Computed values

BaZnIn4 (space group Cmcm), (110) surface, 9.0 Å film; DFT-PBEsol; work function 3.29 eV